{"formula": "Mg4Ag5Sn(110) surface", "sg": "P4/mmm", "case": "9.6 Å thick", "xc": "DFT (r2SCAN)", "computed electronic band gap [eV]": 0.00}
{"formula": "MgZrSb", "sg": "I4/mmm", "case": "(001) surface, 22.1 Å film", "xc": "hybrid DFT (HSE06)", "computed electronic band gap [eV]": 0.00}
{"formula": "Na3Sr3Sb2Bi(10-10) surface", "sg": "P-62m", "case": "14.2 Å thick", "xc": "MS1", "computed electronic band gap [eV]": 0.64}
{"formula": "K4Na2PSb", "sg": "Amm2", "xc": "DFT (LDA)", "computed electronic band gap [eV]": 0.25}
{"formula": "YAuCuSi2", "case": "(100) film, about 10 Å thick", "xc": "HISS", "computed electronic band gap [eV]": 0.00}
{"formula": "B19 TiAu martensite(100) surface", "case": "13.8 Å thick", "xc": "HSE12s", "computed electronic band gap [eV]": 0.00}
{"formula": "Ru2CoAl2(101) surface", "sg": "I4/mmm", "case": "9.0 Å thick", "xc": "DFT (r2SCAN)", "computed electronic band gap [eV]": 0.00}
{"formula": "Ti2TaNi2Al5", "sg": "P4/mbm", "xc": "PBEsol+DMFT", "computed electronic band gap [eV]": 0.00}
{"formula": "Rb2PtH6(110) surface", "sg": "Fm-3m", "case": "8.9 Å thick", "xc": "hybrid DFT (HSE06)", "computed electronic band gap [eV]": 4.95}
{"formula": "Al2Se3 (aluminum selenide)", "sg": "Imm2", "xc": "DFT (r2SCAN)", "computed electronic band gap [eV]": 2.01, "measured": "Al2Se3 (α): band gap = 3.1 eV"}
{"formula": "TiTa2Te4(110) surface", "sg": "C2/m", "case": "6.9 Å thick", "xc": "optPBE-vdW", "computed electronic band gap [eV]": 0.00}
{"formula": "Mg4CuZn", "case": "(100) film, about 13 Å thick, with Cd for the outermost Mg", "xc": "DFT (r2SCAN)", "computed electronic band gap [eV]": 0.00}
{"formula": "Ca3N2 (calcium nitride)", "sg": "C2/m", "case": "(100) face, 19.4 Å thick", "xc": "HSE12s", "computed electronic band gap [eV]": 1.15, "measured": "bulk Ca3N2 (α, anti-bixbyite, Ia-3): band gap = 1.55 eV"}
{"formula": "TaNbRu", "sg": "Fmm2", "xc": "DFT (PBEsol)", "computed electronic band gap [eV]": 0.00}
{"formula": "CaPd2GeSi", "sg": "I4mm", "xc": "DFT (PBEsol)", "computed electronic band gap [eV]": 0.00}
{"formula": "LuBiO3(11-20) surface", "sg": "R3c", "case": "8.8 Å thick", "xc": "BEEF-vdW", "computed electronic band gap [eV]": 2.54}
{"formula": "Ca2VO4", "sg": "Pbam", "xc": "hybrid DFT (HSE06)", "computed electronic band gap [eV]": 3.17}
{"formula": "Ti2TaBi(110) surface", "sg": "P4/mmm", "case": "7.4 Å thick", "xc": "hybrid DFT (HSE06)", "computed electronic band gap [eV]": 0.00}
{"formula": "Ni2BiSbP2", "sg": "P21", "xc": "SCAN", "computed electronic band gap [eV]": 0.00}
{"formula": "RuPtP", "case": "slab cut parallel to the (110) plane, thickness of about 8 Å, with substitution of the outermost Pt by Au", "xc": "hybrid DFT (HSE06)", "computed electronic band gap [eV]": 0.00}
{"formula": "Zr5In(010) surface", "sg": "Cmmm", "case": "20.4 Å thick", "xc": "hybrid DFT (HSE06)", "computed electronic band gap [eV]": 0.00}
{"formula": "Sr2ZnNAs(100) surface", "sg": "P21/m", "case": "13.0 Å thick", "xc": "HSE12s", "computed electronic band gap [eV]": 1.03}
{"formula": "HfPo(10-10) surface", "sg": "P63/mmc", "case": "12.8 Å thick", "xc": "TASK", "computed electronic band gap [eV]": 0.16}
{"formula": "RbSb(010) surface", "sg": "P21/c", "case": "14.3 Å thick", "xc": "WC", "computed electronic band gap [eV]": 0.00, "measured": "bulk RbSb (P212121): band gap = 0.88 eV"}
{"formula": "Mn5Ni(10-10) surface", "sg": "P-62m", "case": "7.4 Å thick", "xc": "DFT (PBEsol)", "remark": "doubtful", "computed electronic band gap [eV]": 0.00}
{"formula": "ZrNiGe(001) surface", "sg": "Pnma", "case": "3.6 Å thick", "xc": "DFT (r2SCAN)", "computed electronic band gap [eV]": 0.00}
{"formula": "Sc4Au2AgGa", "sg": "R-3m", "xc": "hybrid DFT (HSE06)", "computed electronic band gap [eV]": 0.00}
{"formula": "VPt2Pd6", "sg": "Fmmm", "case": "(100) surface, 3.8 Å film", "xc": "hybrid DFT (HSE06)", "computed electronic band gap [eV]": 0.00}
{"formula": "Pb3SSeTe(110) surface", "sg": "C2/m", "case": "12.4 Å thick", "xc": "r2SCAN+rVV10", "computed electronic band gap [eV]": 1.19}
{"formula": "TiNiAl5", "sg": "P4/mmm", "xc": "DFT (PBEsol)", "computed electronic band gap [eV]": 0.00}
{"formula": "HfRhGe(10-10) surface", "sg": "P-62m", "case": "5.7 Å thick", "xc": "PBEsol+DMFT", "computed electronic band gap [eV]": 0.00}
{"formula": "OsGa2(001) surface", "sg": "Fddd", "case": "8.7 Å thick", "xc": "HISS", "computed electronic band gap [eV]": 0.00}